Computed values

When ZrNiSn (F-43m) is measured, the band gap is 0.66 eV (half-Heusler, single crystal, ARPES). Calculations on half-Heusler ZrNiSn with r2SCAN yield a r2SCAN band gap without spin-orbit coupling of 0.61 eV.
Calculations on K2PdAs2Se6 (space group P-3) with r2SCAN yield a r2SCAN band gap without spin-orbit coupling of 0.41 eV.